Relaxed structures from a DFT study of these cases:
- tetraisopropoxohafnium adsorbed on TiN(111), with a full layer of O in the places of the next N, and H on one O in three
- the reaction O-H* + Hf(OiPr)4 → O-Hf(OiPr)3* + iPrOH (Hf(OiPr)4 = tetraisopropoxohafnium) on TiN(111), with a full layer of O in the places of the next N, and H on one O in three

They can include metastable forms and reference structures, such as a clean host or a free molecule. Learned potentials proposed many of the starting structures, and made any amorphous part.

A slab (C12H35HfN63O46Ti84), relaxed in r2SCAN+rVV10 with the first 84 atoms held:
241
Lattice="13.6884 0 0 -6.8442 11.8545 0 0 0 32.5" pbc="T T F"
O 4.563 0 6
O 1.63 0.564 6
O 12.385 1.129 6
O 9.452 1.694 6
O 6.518 2.258 6
O 3.585 2.822 6
O 0.652 3.387 6
O -2.281 3.952 6
O 8.474 4.516 6
O 5.541 5.08 6
O 2.607 5.645 6
O -0.326 6.21 6
O -3.259 6.774 6
O 7.496 7.338 6
O 4.563 7.903 6
O 1.63 8.468 6
O -1.304 9.032 6
O -4.237 9.596 6
O 6.518 10.161 6
O 3.585 10.726 6
O 0.652 11.29 6
Ti 9.126 0 6.95
Ti 6.192 0.564 6.95
Ti 3.259 1.129 6.95
Ti 0.326 1.694 6.95
Ti 11.081 2.258 6.95
Ti 8.148 2.822 6.95
Ti 5.215 3.387 6.95
Ti 2.281 3.952 6.95
Ti -0.652 4.516 6.95
Ti 10.103 5.08 6.95
Ti 7.17 5.645 6.95
Ti 4.237 6.21 6.95
Ti 1.304 6.774 6.95
Ti -1.63 7.338 6.95
Ti -4.563 7.903 6.95
Ti 6.192 8.468 6.95
Ti 3.259 9.032 6.95
Ti 0.326 9.596 6.95
Ti -2.607 10.161 6.95
Ti -5.541 10.726 6.95
Ti 5.215 11.29 6.95
N 0 0 8.17
N 10.755 0.564 8.17
N 7.822 1.129 8.17
N 4.889 1.694 8.17
N 1.956 2.258 8.17
N -0.978 2.822 8.17
N 9.778 3.387 8.17
N 6.844 3.952 8.17
N 3.911 4.516 8.17
N 0.978 5.08 8.17
N -1.956 5.645 8.17
N 8.8 6.21 8.17
N 5.866 6.774 8.17
N 2.933 7.338 8.17
N 0 7.903 8.17
N -2.933 8.468 8.17
N 7.822 9.032 8.17
N 4.889 9.596 8.17
N 1.956 10.161 8.17
N -0.978 10.726 8.17
N -3.911 11.29 8.17
Ti 4.563 0 9.389
Ti 1.63 0.564 9.389
Ti 12.385 1.129 9.389
Ti 9.452 1.694 9.389
Ti 6.518 2.258 9.389
Ti 3.585 2.822 9.389
Ti 0.652 3.387 9.389
Ti -2.281 3.952 9.389
Ti 8.474 4.516 9.389
Ti 5.541 5.08 9.389
Ti 2.607 5.645 9.389
Ti -0.326 6.21 9.389
Ti -3.259 6.774 9.389
Ti 7.496 7.338 9.389
Ti 4.563 7.903 9.389
Ti 1.63 8.468 9.389
Ti -1.304 9.032 9.389
Ti -4.237 9.596 9.389
Ti 6.518 10.161 9.389
Ti 3.585 10.726 9.389
Ti 0.652 11.29 9.389
N 9.124 0.003 10.612
N 6.195 0.564 10.609
N 3.259 1.126 10.614
N 0.325 1.696 10.615
N 11.085 2.261 10.615
N 8.148 2.82 10.61
N 5.211 3.39 10.611
N 2.285 3.953 10.613
N -0.653 4.511 10.614
N 10.102 5.085 10.611
N 7.174 5.647 10.611
N 4.234 6.207 10.61
N 1.3 6.777 10.614
N -1.626 7.34 10.614
N 9.125 7.901 10.613
N 6.19 8.468 10.613
N 3.264 9.034 10.613
N 0.325 9.593 10.614
N -2.613 10.165 10.613
N -5.54 10.726 10.613
N 5.213 11.289 10.615
Ti 0 0.002 11.836
Ti 10.759 0.562 11.834
Ti 4.89 1.693 11.834
Ti 1.953 2.259 11.837
Ti 9.775 3.394 11.836
Ti 6.844 3.954 11.818
Ti 0.976 5.08 11.834
Ti -1.953 5.644 11.837
Ti 5.864 6.77 11.835
Ti 2.933 7.343 11.835
Ti -2.934 8.47 11.835
Ti 7.821 9.036 11.835
Ti 4.895 9.595 11.847
Ti 1.959 10.161 11.831
Ti -0.984 10.725 11.832
Ti -3.918 11.293 11.848
Ti 7.819 1.134 11.852
Ti -0.978 2.82 11.854
Ti 3.916 4.515 11.857
Ti 8.798 6.208 11.853
Ti 0 7.905 11.852
N 4.558 0.001 13.071
N 1.643 0.557 13.074
N 12.387 1.144 13.073
N 9.448 1.687 13.055
N 6.522 2.255 13.052
N 3.583 2.832 13.062
N 0.645 3.385 13.075
N -2.275 3.946 13.071
N 8.474 4.519 13.061
N 5.533 5.079 13.057
N 2.616 5.637 13.066
N -0.323 6.223 13.068
N -3.272 6.769 13.067
N 7.504 7.336 13.059
N 4.565 7.917 13.067
N 1.618 8.466 13.066
N -1.295 9.025 13.067
N -4.235 9.606 13.07
N 6.503 10.157 13.071
N 3.586 10.726 13.073
N 0.654 11.301 13.059
Ti 8.167 2.843 14.223
Ti 5.245 3.345 14.213
Ti -0.638 4.595 14.247
Ti 7.12 5.638 14.212
Ti 1.365 6.724 14.247
Ti 3.183 9.013 14.245
Ti 0.341 9.677 14.245
Ti -2.546 10.115 14.244
Ti -5.619 10.696 14.247
Ti 6.159 0.554 14.27
Ti 3.294 1.212 14.258
Ti 0.392 1.639 14.252
Ti 10.995 2.243 14.256
Ti 2.216 3.933 14.269
Ti 10.154 5.037 14.263
Ti 4.249 6.281 14.253
Ti -1.707 7.314 14.25
Ti -4.547 7.968 14.264
Ti 6.247 8.403 14.252
Ti 5.225 11.376 14.25
Ti 2.301 11.838 14.283
O 10.75 0.567 15.271
O 7.816 1.134 15.295
O 4.905 1.701 15.28
O 1.963 2.259 15.276
O 9.761 3.393 15.277
O 3.916 4.52 15.321
O 0.977 5.083 15.275
O -1.957 5.645 15.27
O 8.797 6.207 15.329
O 5.868 6.759 15.271
O 2.935 7.343 15.265
O -2.932 8.473 15.271
O 7.82 9.027 15.273
O 1.956 10.165 15.272
O -0.978 10.73 15.269
O 6.843 11.853 15.272
O -0.978 2.823 15.384
O 6.847 3.945 15.45
O 0 7.905 15.383
O 4.89 9.596 15.384
O -3.912 11.291 15.383
H -0.975 2.826 16.346
H 4.197 4.496 16.301
H 8.579 6.027 16.31
H 0.002 7.902 16.345
H 4.888 9.598 16.347
H -3.918 11.282 16.345
H 7.675 1.563 16.504
H 2.383 5.503 17.427
H 2.133 11.529 17.367
O 7.526 2.024 17.504
H -3.963 7.687 17.508
H 7.214 8.135 17.475
Hf 6.813 3.99 17.594
O 4.878 4.42 17.624
O 8.015 5.577 17.626
H -0.418 11.425 17.555
H 2.64 2.985 17.738
H 9.846 0.999 18.156
H 3.535 6.596 18.203
C 9.029 0.285 18.27
C 2.957 5.68 18.34
C 6.52 0.076 18.52
C 7.718 1.003 18.523
H -3.333 6.379 18.521
C -4.08 7.173 18.465
H 6.138 7.21 18.54
C 7.131 7.66 18.456
C 3.871 4.507 18.644
C 8.209 6.602 18.613
H 5.601 0.635 18.71
C 3.12 3.189 18.7
H 3.806 2.367 18.922
H 2.407 11.483 19.114
H 2.254 5.828 19.163
H 7.235 8.426 19.228
H -3.885 7.892 19.264
H -0.212 11.173 19.301
H 7.767 1.555 19.461
H 2.351 3.218 19.475
O 6.857 3.837 19.52
H 4.393 4.68 19.593
H 8.111 6.123 19.595
C 6.921 3.863 20.923
H 9.005 4.44 20.932
H 8.735 2.701 21.102
H 6.333 1.804 21.211
H 4.979 2.941 21.16
H 6.567 4.851 21.256
C 8.36 3.687 21.387
C 6.002 2.801 21.511
H 8.429 3.779 22.473
H 6.004 2.851 22.602

A slab (C12H35HfN63O46Ti84), relaxed in r2SCAN+rVV10 with the first 84 atoms held:
241
Lattice="13.6884 0 0 -6.8442 11.8545 0 0 0 32.5" pbc="T T F"
O 4.563 0 6
O 1.63 0.564 6
O 12.385 1.129 6
O 9.452 1.694 6
O 6.518 2.258 6
O 3.585 2.822 6
O 0.652 3.387 6
O -2.281 3.952 6
O 8.474 4.516 6
O 5.541 5.08 6
O 2.607 5.645 6
O -0.326 6.21 6
O -3.259 6.774 6
O 7.496 7.338 6
O 4.563 7.903 6
O 1.63 8.468 6
O -1.304 9.032 6
O -4.237 9.596 6
O 6.518 10.161 6
O 3.585 10.726 6
O 0.652 11.29 6
Ti 9.126 0 6.95
Ti 6.192 0.564 6.95
Ti 3.259 1.129 6.95
Ti 0.326 1.694 6.95
Ti 11.081 2.258 6.95
Ti 8.148 2.822 6.95
Ti 5.215 3.387 6.95
Ti 2.281 3.952 6.95
Ti -0.652 4.516 6.95
Ti 10.103 5.08 6.95
Ti 7.17 5.645 6.95
Ti 4.237 6.21 6.95
Ti 1.304 6.774 6.95
Ti -1.63 7.338 6.95
Ti -4.563 7.903 6.95
Ti 6.192 8.468 6.95
Ti 3.259 9.032 6.95
Ti 0.326 9.596 6.95
Ti -2.607 10.161 6.95
Ti -5.541 10.726 6.95
Ti 5.215 11.29 6.95
N 0 0 8.17
N 10.755 0.564 8.17
N 7.822 1.129 8.17
N 4.889 1.694 8.17
N 1.956 2.258 8.17
N -0.978 2.822 8.17
N 9.778 3.387 8.17
N 6.844 3.952 8.17
N 3.911 4.516 8.17
N 0.978 5.08 8.17
N -1.956 5.645 8.17
N 8.8 6.21 8.17
N 5.866 6.774 8.17
N 2.933 7.338 8.17
N 0 7.903 8.17
N -2.933 8.468 8.17
N 7.822 9.032 8.17
N 4.889 9.596 8.17
N 1.956 10.161 8.17
N -0.978 10.726 8.17
N -3.911 11.29 8.17
Ti 4.563 0 9.389
Ti 1.63 0.564 9.389
Ti 12.385 1.129 9.389
Ti 9.452 1.694 9.389
Ti 6.518 2.258 9.389
Ti 3.585 2.822 9.389
Ti 0.652 3.387 9.389
Ti -2.281 3.952 9.389
Ti 8.474 4.516 9.389
Ti 5.541 5.08 9.389
Ti 2.607 5.645 9.389
Ti -0.326 6.21 9.389
Ti -3.259 6.774 9.389
Ti 7.496 7.338 9.389
Ti 4.563 7.903 9.389
Ti 1.63 8.468 9.389
Ti -1.304 9.032 9.389
Ti -4.237 9.596 9.389
Ti 6.518 10.161 9.389
Ti 3.585 10.726 9.389
Ti 0.652 11.29 9.389
N 9.123 0.004 10.613
N 6.195 0.566 10.614
N 3.259 1.126 10.613
N 0.325 1.696 10.614
N 11.085 2.259 10.613
N 8.147 2.821 10.614
N 5.211 3.389 10.615
N 2.284 3.955 10.615
N -0.653 4.513 10.615
N 10.099 5.083 10.61
N 7.173 5.647 10.613
N 4.237 6.206 10.614
N 1.301 6.777 10.613
N -1.625 7.34 10.611
N 9.124 7.9 10.611
N 6.19 8.471 10.615
N 3.261 9.033 10.613
N 0.327 9.593 10.61
N -2.61 10.165 10.611
N -5.538 10.729 10.61
N 5.213 11.286 10.613
Ti 13.686 0 11.835
Ti 10.756 0.565 11.837
Ti 7.819 1.133 11.849
Ti 4.889 1.698 11.835
Ti 1.96 2.259 11.835
Ti -0.975 2.824 11.849
Ti 9.779 3.386 11.833
Ti 6.843 3.956 11.836
Ti 0.98 5.079 11.835
Ti -1.96 5.648 11.833
Ti 5.862 6.774 11.834
Ti 2.931 7.336 11.835
Ti -2.933 8.468 11.819
Ti 7.825 9.036 11.834
Ti 4.887 9.595 11.849
Ti 1.956 10.165 11.834
Ti -0.977 10.722 11.834
Ti 3.911 4.518 11.851
Ti 8.802 6.214 11.854
Ti -0.004 7.905 11.855
Ti -3.91 11.287 11.855
N 4.553 0.002 13.062
N 1.64 0.559 13.066
N 12.385 1.143 13.068
N 9.439 1.689 13.068
N 6.526 2.248 13.072
N 3.586 2.829 13.075
N 0.638 3.386 13.07
N -2.273 3.946 13.067
N 8.473 4.53 13.064
N 5.535 5.079 13.076
N 2.611 5.642 13.075
N -0.32 6.219 13.061
N -3.265 6.775 13.055
N 7.499 7.33 13.062
N 4.568 7.917 13.071
N 1.619 8.461 13.065
N -1.3 9.028 13.056
N -4.234 9.604 13.056
N 6.509 10.157 13.069
N 3.596 10.719 13.068
N 0.653 11.302 13.067
Ti 0.385 1.642 14.245
Ti 8.163 2.904 14.247
Ti 5.273 3.333 14.249
Ti 2.204 3.93 14.248
Ti 10.145 5.042 14.244
Ti 4.254 6.29 14.248
Ti -1.676 7.317 14.221
Ti -4.561 7.957 14.218
Ti 3.183 9.009 14.245
Ti 0.339 9.656 14.245
Ti -2.564 10.134 14.222
Ti 5.231 11.37 14.25
Ti 6.113 0.523 14.258
Ti 3.268 1.189 14.279
Ti 11.004 2.234 14.25
Ti -0.649 4.606 14.254
Ti 7.11 5.624 14.278
Ti 1.352 6.736 14.277
Ti 6.269 8.424 14.259
Ti -5.598 10.71 14.251
Ti 2.341 11.802 14.25
O 10.755 0.566 15.271
O 4.892 1.689 15.272
O 1.952 2.262 15.268
O 9.78 3.391 15.268
O 6.844 3.95 15.272
O 0.971 5.08 15.271
O -1.965 5.657 15.267
O 8.802 6.22 15.319
O 5.867 6.781 15.27
O 2.936 7.342 15.271
O -0.009 7.909 15.33
O 7.836 9.035 15.271
O 1.952 10.161 15.27
O -0.981 10.713 15.265
O -3.909 11.275 15.324
O -6.84 11.853 15.272
O 7.82 1.129 15.384
O -0.978 2.826 15.384
O 3.91 4.517 15.384
O -2.932 8.469 15.439
O 4.89 9.597 15.384
H 7.816 1.14 16.346
H -0.973 2.822 16.346
H 3.909 4.516 16.346
H 9.078 6.422 16.304
H -0.285 8.037 16.315
H 4.882 9.589 16.347
H -3.863 10.94 16.311
H 1.797 0.833 17.333
H 1.787 8.266 17.397
H 0.633 10.524 17.439
H 9.383 4.7 17.457
O 9.704 6.711 17.542
O -0.932 8.333 17.601
Hf -2.931 8.422 17.64
O -3.771 10.255 17.566
H -1.887 5.098 17.66
H 7.285 10.601 17.709
H 3.413 0.962 18.04
C 2.391 0.624 18.224
C 9.745 5.428 18.194
H 1.15 6.944 18.39
C 1.331 8.021 18.36
C 0.224 10.289 18.425
H -0.731 10.809 18.537
C -2.513 5.071 18.554
C 0.037 8.787 18.561
C -4.481 11 18.568
C -5.897 10.464 18.668
H 7.797 9.398 18.912
H 11.217 4.068 18.987
H 1.979 1.204 19.053
H 7.794 5.695 19.062
H 2.043 8.275 19.148
H 0.913 10.654 19.19
H -2.112 5.775 19.287
C 8.807 5.445 19.383
H 7.23 10.993 19.442
H -3.952 10.84 19.514
O -2.943 8.468 19.574
H -0.371 8.563 19.552
H 8.786 4.468 19.87
H 9.136 6.192 20.107
C -2.803 8.66 20.961
H -1.128 7.288 21.106
H -2.192 9.563 21.116
H -4.672 9.742 21.194
H -2.694 6.575 21.513
H 8.892 8 21.459
C -2.085 7.477 21.595
C -4.163 8.876 21.613
H -1.898 7.669 22.653
H -4.047 9.031 22.688

A slab (C9H27HfN63O45Ti84), relaxed in r2SCAN+rVV10 with the first 84 atoms held:
229
Lattice="13.6884 0 0 -6.8442 11.8545 0 0 0 32.5" pbc="T T F"
O 4.563 0 6
O 1.63 0.564 6
O 12.385 1.129 6
O 9.452 1.694 6
O 6.518 2.258 6
O 3.585 2.822 6
O 0.652 3.387 6
O -2.281 3.952 6
O 8.474 4.516 6
O 5.541 5.08 6
O 2.607 5.645 6
O -0.326 6.21 6
O -3.259 6.774 6
O 7.496 7.338 6
O 4.563 7.903 6
O 1.63 8.468 6
O -1.304 9.032 6
O -4.237 9.596 6
O 6.518 10.161 6
O 3.585 10.726 6
O 0.652 11.29 6
Ti 9.126 0 6.95
Ti 6.192 0.564 6.95
Ti 3.259 1.129 6.95
Ti 0.326 1.694 6.95
Ti 11.081 2.258 6.95
Ti 8.148 2.822 6.95
Ti 5.215 3.387 6.95
Ti 2.281 3.952 6.95
Ti -0.652 4.516 6.95
Ti 10.103 5.08 6.95
Ti 7.17 5.645 6.95
Ti 4.237 6.21 6.95
Ti 1.304 6.774 6.95
Ti -1.63 7.338 6.95
Ti -4.563 7.903 6.95
Ti 6.192 8.468 6.95
Ti 3.259 9.032 6.95
Ti 0.326 9.596 6.95
Ti -2.607 10.161 6.95
Ti -5.541 10.726 6.95
Ti 5.215 11.29 6.95
N 0 0 8.17
N 10.755 0.564 8.17
N 7.822 1.129 8.17
N 4.889 1.694 8.17
N 1.956 2.258 8.17
N -0.978 2.822 8.17
N 9.778 3.387 8.17
N 6.844 3.952 8.17
N 3.911 4.516 8.17
N 0.978 5.08 8.17
N -1.956 5.645 8.17
N 8.8 6.21 8.17
N 5.866 6.774 8.17
N 2.933 7.338 8.17
N 0 7.903 8.17
N -2.933 8.468 8.17
N 7.822 9.032 8.17
N 4.889 9.596 8.17
N 1.956 10.161 8.17
N -0.978 10.726 8.17
N -3.911 11.29 8.17
Ti 4.563 0 9.389
Ti 1.63 0.564 9.389
Ti 12.385 1.129 9.389
Ti 9.452 1.694 9.389
Ti 6.518 2.258 9.389
Ti 3.585 2.822 9.389
Ti 0.652 3.387 9.389
Ti -2.281 3.952 9.389
Ti 8.474 4.516 9.389
Ti 5.541 5.08 9.389
Ti 2.607 5.645 9.389
Ti -0.326 6.21 9.389
Ti -3.259 6.774 9.389
Ti 7.496 7.338 9.389
Ti 4.563 7.903 9.389
Ti 1.63 8.468 9.389
Ti -1.304 9.032 9.389
Ti -4.237 9.596 9.389
Ti 6.518 10.161 9.389
Ti 3.585 10.726 9.389
Ti 0.652 11.29 9.389
N 9.121 0.004 10.615
N 6.194 0.566 10.618
N 3.26 1.128 10.615
N 0.325 1.697 10.614
N 11.086 2.258 10.613
N 8.147 2.821 10.613
N 5.215 3.389 10.618
N 2.283 3.954 10.617
N -0.65 4.509 10.612
N 10.098 5.081 10.606
N 7.168 5.645 10.61
N 4.239 6.203 10.619
N 1.304 6.776 10.611
N -1.625 7.34 10.605
N 9.121 7.902 10.605
N 6.188 8.471 10.614
N 3.261 9.033 10.616
N 0.326 9.596 10.61
N -2.611 10.169 10.612
N -5.536 10.731 10.612
N 5.214 11.286 10.614
Ti -0.002 0.006 11.835
Ti 10.754 0.561 11.836
Ti 7.819 1.139 11.845
Ti 4.89 1.703 11.843
Ti 1.962 2.254 11.84
Ti 9.783 3.388 11.84
Ti 6.844 3.956 11.847
Ti 3.903 4.504 11.842
Ti 0.98 5.081 11.841
Ti -1.954 5.639 11.809
Ti 8.795 6.21 11.832
Ti 5.867 6.773 11.847
Ti 2.941 7.33 11.835
Ti -2.938 8.475 11.807
Ti 7.827 9.037 11.837
Ti 1.954 10.169 11.834
Ti -0.977 10.728 11.84
Ti -0.975 2.825 11.854
Ti -0.001 7.904 11.853
Ti 4.884 9.594 11.851
Ti -3.907 11.294 11.859
N -0.309 6.208 13.04
N -3.261 6.774 13.027
N -1.293 9.044 13.042
N 1.639 0.559 13.073
N 12.385 1.145 13.07
N 9.437 1.684 13.065
N 6.526 2.244 13.076
N 3.589 2.842 13.08
N 0.632 3.39 13.079
N -2.271 3.95 13.062
N 8.463 4.53 13.054
N 5.547 5.085 13.087
N 2.612 5.646 13.08
N 7.495 7.322 13.052
N 4.564 7.915 13.071
N 1.62 8.465 13.065
N -4.231 9.607 13.059
N 6.504 10.16 13.064
N 3.594 10.717 13.071
N 0.649 11.288 13.08
N -2.296 11.843 13.082
Ti 11.001 2.234 14.247
Ti 8.16 2.897 14.245
Ti 10.105 5.037 14.203
Ti -1.616 7.34 14.16
Ti 9.097 7.944 14.197
Ti 6.25 8.417 14.247
Ti 3.185 9.003 14.25
Ti -5.614 10.702 14.242
Ti 6.111 0.523 14.26
Ti 3.273 1.215 14.261
Ti 0.388 1.642 14.256
Ti 5.284 3.343 14.258
Ti 2.197 3.94 14.254
Ti -0.669 4.614 14.255
Ti 7.179 5.65 14.318
Ti 4.258 6.287 14.256
Ti 1.314 6.769 14.303
Ti 0.33 9.608 14.312
Ti -2.562 10.081 14.253
Ti 5.229 11.372 14.253
Ti 2.335 11.798 14.25
O 7.829 9.033 15.249
O 10.751 0.568 15.269
O 4.892 1.694 15.273
O 1.95 2.263 15.276
O 9.783 3.395 15.25
O 6.857 3.957 15.276
O 0.961 5.09 15.269
O -2.026 5.719 15.34
O 5.874 6.779 15.273
O 2.931 7.333 15.274
O -0.021 7.899 15.29
O -2.941 8.367 15.343
O 1.95 10.16 15.272
O -0.984 10.706 15.274
O 6.844 11.852 15.272
O 7.822 1.133 15.387
O -0.984 2.833 15.384
O 3.912 4.518 15.392
O 8.923 6.257 15.4
O 4.891 9.596 15.386
O -3.91 11.277 15.382
H 7.831 1.158 16.35
H -0.977 2.819 16.347
H 4.896 9.589 16.349
H -3.93 11.247 16.345
H 3.92 4.516 16.354
H -0.737 7.746 16.713
Hf -3.314 6.797 16.867
H 6.771 8.14 17.447
H -5.591 10.292 17.405
H 8.4 3.592 17.454
O -1.354 7.544 17.487
H 10.847 3.254 17.611
H 1.047 6.241 17.599
O 10.396 5.211 17.948
H -0.309 5.171 17.957
O -4.349 7.952 17.981
C 0.296 5.989 18.35
H 0.925 8.685 18.287
C 8.879 3.428 18.42
C 10.333 3.872 18.364
C -5.243 10.132 18.428
C 7.015 8.058 18.509
H -4.221 10.506 18.538
H 8.814 2.368 18.681
C -0.572 7.19 18.661
H 6.994 7.001 18.778
C 8.397 8.645 18.754
C 0.225 8.408 19.079
H 6.261 8.584 19.099
H -5.887 10.7 19.102
H 8.342 4.003 19.178
H 0.806 5.65 19.254
H -0.436 9.254 19.272
H -1.319 6.936 19.418
H -1.62 4.047 19.644
C 11.029 3.72 19.707
H 8.666 8.506 19.812
H 11.015 2.678 20.034
H 0.796 8.194 19.984
H 10.522 4.328 20.46

A slab (C12H35HfN63O46Ti84), relaxed in r2SCAN+rVV10 with the first 84 atoms held:
241
Lattice="13.6884 0 0 -6.8442 11.8545 0 0 0 32.5" pbc="T T F"
O 4.563 0 6
O 1.63 0.564 6
O 12.385 1.129 6
O 9.452 1.694 6
O 6.518 2.258 6
O 3.585 2.822 6
O 0.652 3.387 6
O -2.281 3.952 6
O 8.474 4.516 6
O 5.541 5.08 6
O 2.607 5.645 6
O -0.326 6.21 6
O -3.259 6.774 6
O 7.496 7.338 6
O 4.563 7.903 6
O 1.63 8.468 6
O -1.304 9.032 6
O -4.237 9.596 6
O 6.518 10.161 6
O 3.585 10.726 6
O 0.652 11.29 6
Ti 9.126 0 6.95
Ti 6.192 0.564 6.95
Ti 3.259 1.129 6.95
Ti 0.326 1.694 6.95
Ti 11.081 2.258 6.95
Ti 8.148 2.822 6.95
Ti 5.215 3.387 6.95
Ti 2.281 3.952 6.95
Ti -0.652 4.516 6.95
Ti 10.103 5.08 6.95
Ti 7.17 5.645 6.95
Ti 4.237 6.21 6.95
Ti 1.304 6.774 6.95
Ti -1.63 7.338 6.95
Ti -4.563 7.903 6.95
Ti 6.192 8.468 6.95
Ti 3.259 9.032 6.95
Ti 0.326 9.596 6.95
Ti -2.607 10.161 6.95
Ti -5.541 10.726 6.95
Ti 5.215 11.29 6.95
N 0 0 8.17
N 10.755 0.564 8.17
N 7.822 1.129 8.17
N 4.889 1.694 8.17
N 1.956 2.258 8.17
N -0.978 2.822 8.17
N 9.778 3.387 8.17
N 6.844 3.952 8.17
N 3.911 4.516 8.17
N 0.978 5.08 8.17
N -1.956 5.645 8.17
N 8.8 6.21 8.17
N 5.866 6.774 8.17
N 2.933 7.338 8.17
N 0 7.903 8.17
N -2.933 8.468 8.17
N 7.822 9.032 8.17
N 4.889 9.596 8.17
N 1.956 10.161 8.17
N -0.978 10.726 8.17
N -3.911 11.29 8.17
Ti 4.563 0 9.389
Ti 1.63 0.564 9.389
Ti 12.385 1.129 9.389
Ti 9.452 1.694 9.389
Ti 6.518 2.258 9.389
Ti 3.585 2.822 9.389
Ti 0.652 3.387 9.389
Ti -2.281 3.952 9.389
Ti 8.474 4.516 9.389
Ti 5.541 5.08 9.389
Ti 2.607 5.645 9.389
Ti -0.326 6.21 9.389
Ti -3.259 6.774 9.389
Ti 7.496 7.338 9.389
Ti 4.563 7.903 9.389
Ti 1.63 8.468 9.389
Ti -1.304 9.032 9.389
Ti -4.237 9.596 9.389
Ti 6.518 10.161 9.389
Ti 3.585 10.726 9.389
Ti 0.652 11.29 9.389
N 9.122 0.004 10.613
N 6.196 0.565 10.614
N 3.259 1.126 10.612
N 0.324 1.696 10.613
N 11.085 2.259 10.613
N 8.147 2.821 10.613
N 5.211 3.389 10.614
N 2.284 3.955 10.615
N -0.653 4.513 10.615
N 10.099 5.082 10.61
N 7.173 5.647 10.612
N 4.237 6.206 10.615
N 1.301 6.777 10.613
N -1.626 7.34 10.611
N 9.124 7.9 10.611
N 6.19 8.471 10.615
N 3.262 9.033 10.614
N 0.327 9.593 10.61
N -2.61 10.165 10.611
N -5.538 10.729 10.61
N 5.213 11.286 10.613
Ti 13.685 0.002 11.835
Ti 10.755 0.564 11.837
Ti 7.82 1.133 11.85
Ti 4.89 1.699 11.835
Ti 1.959 2.26 11.834
Ti -0.974 2.824 11.85
Ti 9.779 3.386 11.834
Ti 6.842 3.955 11.834
Ti 0.979 5.079 11.837
Ti -1.96 5.648 11.834
Ti 5.863 6.775 11.834
Ti 2.931 7.336 11.836
Ti -2.933 8.47 11.819
Ti 7.826 9.036 11.834
Ti 1.957 10.164 11.835
Ti -0.977 10.722 11.834
Ti 3.91 4.517 11.851
Ti 8.802 6.213 11.854
Ti -0.005 7.905 11.855
Ti 4.887 9.594 11.851
Ti -3.91 11.287 11.854
N 4.554 0.002 13.059
N 1.639 0.558 13.065
N 12.386 1.143 13.067
N 9.439 1.688 13.067
N 6.527 2.248 13.07
N 3.586 2.831 13.073
N 0.638 3.386 13.071
N -2.274 3.948 13.069
N 8.476 4.529 13.064
N 5.535 5.079 13.073
N 2.611 5.642 13.075
N -0.32 6.219 13.062
N -3.266 6.773 13.056
N 7.499 7.33 13.059
N 4.568 7.917 13.071
N 1.618 8.462 13.066
N -1.3 9.027 13.056
N -4.236 9.604 13.056
N 6.509 10.158 13.069
N 3.595 10.718 13.068
N 0.652 11.301 13.068
Ti 0.387 1.642 14.247
Ti 11.004 2.233 14.248
Ti 8.163 2.902 14.245
Ti 5.274 3.333 14.247
Ti 2.204 3.93 14.248
Ti 4.256 6.289 14.247
Ti -1.674 7.315 14.219
Ti -4.564 7.954 14.216
Ti 3.183 9.009 14.246
Ti -2.564 10.136 14.216
Ti 5.23 11.37 14.249
Ti 2.341 11.802 14.25
Ti 6.113 0.523 14.258
Ti 3.268 1.194 14.268
Ti -0.651 4.607 14.258
Ti 10.146 5.04 14.259
Ti 7.116 5.623 14.273
Ti 1.352 6.737 14.279
Ti 6.268 8.423 14.257
Ti 0.338 9.656 14.251
Ti -5.6 10.707 14.255
O 0.002 -0.001 15.27
O 10.755 0.565 15.27
O 4.892 1.69 15.269
O 1.955 2.26 15.272
O 9.779 3.388 15.265
O 6.845 3.951 15.272
O 0.972 5.081 15.271
O -1.967 5.658 15.272
O 8.807 6.215 15.318
O 5.87 6.779 15.271
O 2.937 7.341 15.27
O -0.01 7.907 15.329
O 7.837 9.035 15.273
O 1.951 10.16 15.271
O -0.983 10.713 15.269
O -3.912 11.285 15.319
O 7.82 1.129 15.384
O -0.978 2.825 15.382
O 3.911 4.517 15.384
O -2.937 8.468 15.438
O 4.891 9.596 15.383
H 7.826 1.143 16.346
H -0.975 2.826 16.345
H 3.911 4.517 16.347
H 9.041 6.456 16.321
H -0.301 8.005 16.322
H 4.89 9.593 16.346
H -3.815 11 16.312
H 2.867 1.244 17.426
H 8.27 4.473 17.38
H 1.781 8.18 17.396
H 0.605 10.429 17.526
H 6.818 6.587 17.596
O 9.472 6.92 17.562
O -0.943 8.239 17.595
Hf -2.942 8.489 17.616
O -3.602 10.381 17.596
H -5.981 11.563 17.734
H 4.419 0.799 18.149
H 9.819 4.406 18.231
C 3.341 0.826 18.317
C 8.782 4.734 18.309
H 1.134 6.809 18.309
C 1.319 7.884 18.341
C 0.22 10.148 18.509
C 8.714 6.229 18.568
C 7.291 6.757 18.567
C 0.026 8.642 18.576
C -4.036 11.29 18.619
H -0.729 10.667 18.671
C -5.552 11.257 18.692
H 7.282 7.831 18.768
H -5.902 10.248 18.92
H 8.302 4.192 19.128
H 2.027 8.092 19.147
H 3.133 1.493 19.157
H 6.697 6.257 19.336
H 0.929 10.476 19.274
H 0.929 0.079 19.47
H 9.188 6.455 19.528
O -2.969 8.472 19.545
H -0.384 8.374 19.557
H -3.608 10.933 19.563
C -2.91 8.475 20.948
H -1.353 6.971 21.006
H -2.99 6.331 21.192
H 8.711 7.935 21.246
H -4.696 9.679 21.162
H -2.239 9.293 21.255
C -2.33 7.161 21.453
C -4.291 8.736 21.531
H -2.216 7.182 22.539
H -4.248 8.781 22.621
